DFT results

Formula & Method & Remark & Energy change of the surface reaction, each species adsorbed on its own [eV] \\
\hline
the reaction SiH2Br* → SiH2* + Br* on Mo(110) & RPBE//rev-vdW-DF2 & not checked against measurements & -0.93 \\
splitting of surface-bound HI into adsorbed hydrogen and iodine atoms on Si-terminated Mo$_{3}$Si(110) & rev-vdW-DF2 & not checked against measurements & -0.98 \\